Calculated properties

According to PBEsol, Lu2ScO2 in I4/mmm, no. 139 has a density of states within about 0.2 eV of the Fermi energy of 0.896 states/eV per atom, a Hill shear modulus of 30.56 GPa, an E_VRH of 77.82 GPa, a C11 of 118.7 GPa, a C12 of 51.62 GPa and a C13 of 27.02 GPa.